DFT results

S5SeTe2Zn8 (P3m1), V_Zn (q = 0) defect (site 3 of 8), 48-atom supercell by hybrid DFT (HSE06) -> calculated widest gap near the Fermi level 1.135 eV, calculated gap between filled and empty levels 0.000 eV, largest spin moment on one atom 0.110 μB
SSc3Se2 (001) (Immm), 17.1 Å thick film by MS-B86bl -> density of states within about 0.2 eV of the Fermi level 0.476 states/eV per atom
Bi3Ca6N2SbSc2 (C2) by optB88-vdW (remark: doubtful: it includes the strain energy of another functional's geometry) -> energy of mixing from Ca3ScNSb2 and Ca3ScNBi2 in the Immm structure 0.873 meV/atom
Ni6Pd (R-3m) by MACE-MPA-0 (machine-learned potential) -> energy of formation 0.06 eV per atom
Ta2Te8ICl (P1) by DFT (LDA) (remark: doubtful: it includes the strain energy of another functional's geometry) -> energy of mixing from TaTe4I and TaTe4Cl in the P-1 structure 6.239 meV/atom
CsF6LiTi (P312) by DFT-PBEsol -> hole mass (harmonic mean over directions) 2.349 m_e, shear modulus (Hill average) 11.29 GPa, Young's modulus (Hill average) 29.50 GPa, elastic constant C11 43.83 GPa, elastic constant C12 18.48 GPa
BaPdNiZn (R3m), Ca substituting for Ba, 1 in 8 by DFT (r2SCAN) -> lattice constant a 4.331 Å, lattice constant c 16.20 Å, mean distance from the doped site to its 14 nearest neighbours 3.431 Å, change in volume per atom -1.624 %
MnCo5Ga4 (P4/mmm), (101) surface, 11.1 Å film by DFT (r2SCAN) (remark: doubtful) -> calculated band gap 0.00 eV
As4Co6Hf (P-6m2), V_As (q = 0) defect (9-fold site), 33-atom supercell by DFT-PBEsol -> density of states within about 0.4 eV of the Fermi level 0.813 states/eV per atom, spin polarisation near the Fermi level -2.26 %, net spin moment of the cell 1.561 μB, largest spin moment on one atom 0.307 μB
Al2GeS (110) (I-42d), 9.9 Å thick film by hybrid DFT (HSE06) -> calculated smallest direct gap 1.105 eV
CuNbSe2 (P6_3mc) by PET-OMat-S (machine-learned potential) -> volume 19.2 Å³ per atom
Au2Pd2V (110) (I4/mmm), 3.9 Å thick film by DFT (r2SCAN) -> surface energy 1.61 J/m²